compound & space group & system & theory & remark & result \\
\hline
B$_3$Al$_3$N$_5$P & P3m1 & - & r²SCAN & - & DOS near E$_F$ (about ±0.4 eV) 0.064 states/eV per atom \\
MoSb & Pm$\bar{3}$m & - & PBE & - & incompressibility 161 GPa \\
CsTiBr3 & P63/mmc & - & LDA & doubtful: the k-mesh, or the interpolation on it, may be too coarse & maximum local spin moment 0.847 Bohr magnetons \\
CoFe$_2$O$_4$ (cobalt ferrite) & Fd$\bar{3}$m & (001) in-plane biaxial strain of -3% & PBEsol & - & DOS near E$_F$ (about ±0.4 eV) 0.807 states/eV per atom; spin polarization near E$_F$ -89.04 %; maximum local spin moment 2.133 Bohr magnetons; E(ε) − E(0) 12.74 meV atom⁻¹; mean biaxial stress (tension positive) -7.418 GPa \\
AlB$_2$N$_3$ & Cmc2$_1$ & at a pressure of 8 GPa & r²SCAN & - & lattice parameter along the a axis 2.699 Å; b lattice parameter 14.53 Å; lattice parameter c 4.313 Å; ρ 3.560 g/cm3; mean nearest-neighbour distance 1.598 Å; shortest Al nearest-neighbour distance 1.801 Å \\
ordered W$_{0.5}$Mo$_{0.5}$O$_3$ & P4/mmm & - & LDA & doubtful & DOS near E$_F$ (about ±0.2 eV) 0.087 states/eV per atom \\
NaInO & P4/mmm & (001) in-plane biaxial strain of +1% & PBEsol & - & lattice parameter along the a axis 3.380 Å; lattice parameter c 4.437 Å; ρ 5.038 g/cm3; mean nearest-neighbour distance 2.276 Å; shortest Na nearest-neighbour distance 2.390 Å; maximum distance from Na to its first-shell neighbors 2.390 Å \\
ScIn$_4$SbAs$_5$N & P3m1 & - & PBEsol & - & ρ 5.231 g/cm3; mean nearest-neighbour distance 2.522 Å; lattice parameter along the a axis 4.346 Å; lattice parameter c 19.69 Å; average distance from the Sb site to its first coordination shell 2.028 Å \\
Pb$_3$La$_5$ & P6$_3$/mcm & - & PBE & - & volume 35.6 Å³ per atom \\
ordered Ge$_{0.2}$Si$_{0.8}$C & R3m & - & PBEsol & - & lattice parameter along the a axis 2.957 Å; lattice parameter c 43.55 Å; ρ 3.700 g/cm3; mean nearest-neighbour distance 1.837 Å; shortest Ge nearest-neighbour distance 1.899 Å; maximum distance from Ge to its first-shell neighbors 1.899 Å \\
Al$_2$ScYN$_4$ & P2/m & - & PBE & doubtful: it includes the strain energy of another functional's geometry & formation energy per atom -1.39 eV atom⁻¹ \\
MoPtSe$_4$ & P2/m & at a pressure of 1 GPa & GFN1-xTB (tight binding) & - & volume 19.8 Å³ per atom \\